crystal; system; method; remark; vacancy binding energy, Eb, with a neighbouring Ta vacancy (positive if attractive) [eV]; vacancy-hop activation energy relative to Ta self-diffusion (migration barrier difference minus binding energy) [eV]
substitutional Ir on the Ta site in amorphous TaN; site-averaged; RPBE on r²SCAN geometries; "not checked against measurements; a learned potential made the glass; only 1 site gave a value; sites were chosen for an easy hop of the host's atom"; -0.41; -0.87